First-principles data

| Compound | Symmetry | Theory | Result |
|---|---|---|---|
| C6H18Cl2N2O2 | #2 | r2SCAN+rVV10 shifted to the HSE06 gap | n(0) 1.61; ion-clamped dielectric constant 2.59; RI at 589 nm 1.62; long-wavelength birefringence 0.018; optical anisotropy Δn (589 nm) 0.018; Vd 60 |
| Cr5InS8 | #12 | r2SCAN shifted to the HSE06 gap | n(0) 3.04; ion-clamped dielectric constant 9.26; RI at 589 nm 3.54; long-wavelength birefringence 0.165; optical anisotropy Δn (589 nm) 0.263; photon energy at which the direct absorption coefficient reaches 1 μm⁻¹ 2.36 eV |
| O3PdSr | #20 | r2SCAN shifted to the HSE06 gap | n(0) 2.59; ion-clamped dielectric constant 6.72; RI at 589 nm 2.86; long-wavelength birefringence 0.219; optical anisotropy Δn (589 nm) 0.295; photon energy at which the direct absorption coefficient reaches 1 μm⁻¹ 2.67 eV |
| LiO7P2Rh | #4 | r2SCAN shifted to the HSE06 gap | n(0) 1.79; ion-clamped dielectric constant 3.21; RI at 589 nm 1.83; long-wavelength birefringence 0.072; optical anisotropy Δn (589 nm) 0.092; Vd 26 |
| CuF8K2Rb | #10 | r2SCAN shifted to the HSE06 gap | n(0) 1.64; ion-clamped dielectric constant 2.68; RI at 589 nm 1.71; long-wavelength birefringence 0.094; optical anisotropy Δn (589 nm) 0.104; photon energy at which the direct absorption coefficient reaches 1 μm⁻¹ 2.84 eV |
| C17H16N2O4S | P-1 | r2SCAN+rVV10 shifted to the HSE06 gap | n(0) 1.87; ion-clamped dielectric constant 3.50; RI at 589 nm 1.99; long-wavelength birefringence 0.525; optical anisotropy Δn (589 nm) 0.723; Vd 6.1 |
| Fr3H7Mg2 | #139 | r2SCAN shifted to the HSE06 gap | n(0) 1.93; ion-clamped dielectric constant 3.72; RI at 589 nm 1.99; long-wavelength birefringence 0.013; optical anisotropy Δn (589 nm) 0.016; Vd 20 |
| FeGa2Se2S2 | C2 | r2SCAN shifted to the HSE06 gap | n(0) 2.32; ion-clamped dielectric constant 5.37; RI at 589 nm 2.41; long-wavelength birefringence 0.038; optical anisotropy Δn (589 nm) 0.041; Vd 17 |
| C12H26Cl2N2O2 | #2 | r2SCAN+rVV10 shifted to the HSE06 gap | n(0) 1.62; ion-clamped dielectric constant 2.63; RI at 589 nm 1.63; long-wavelength birefringence 0.018; optical anisotropy Δn (589 nm) 0.019; Vd 66 |
| Na3Li3Cr2F12 | Ia-3d | r2SCAN+U shifted to the HSE06 gap | n(0) 1.42; ion-clamped dielectric constant 2.02; RI at 589 nm 1.43; Vd 78; photon energy at which the direct absorption coefficient reaches 1 μm⁻¹ 6.14 eV; calculated onset energy in excess of the band gap Eg 0.12 eV |
| HO3Rb2 | #69 | r2SCAN shifted to the HSE06 gap | n(0) 1.55; ion-clamped dielectric constant 2.41; RI at 589 nm 1.58; long-wavelength birefringence 0.126; optical anisotropy Δn (589 nm) 0.141; photon energy at which the direct absorption coefficient reaches 1 μm⁻¹ 2.74 eV |
| CH3O7PrS | #78 | r2SCAN+rVV10 shifted to the HSE06 gap | n(0) 1.66; ion-clamped dielectric constant 2.75; RI at 589 nm 1.67; long-wavelength birefringence 0.022; optical anisotropy Δn (589 nm) 0.024; Vd 67 |